DFT results

Task: estimate the GGA-PBEsol result for the tantalum germanide TaGe (space group P63/mmc, #194).
Answer: volume per atom 21.6 Å³/atom

Q: What does SevenNet-l3i5 (machine-learned potential) give for intermetallic PtNiCu2 (space group R3m, #160)?
A: The volume per atom is 13.0 Å³/atom.

Q: What does GGA-PBE give for ordered Ta0.25Nb0.75N (space group P-6m2, #187)?
A: The volume per atom is 10.9 Å³/atom.

Q: What does rev-vdW-DF2 give for SnWO5 (space group Pmma) (-0.8% biaxial strain in the (001) plane)?
A: The volume per atom is 14.9 Å³/atom.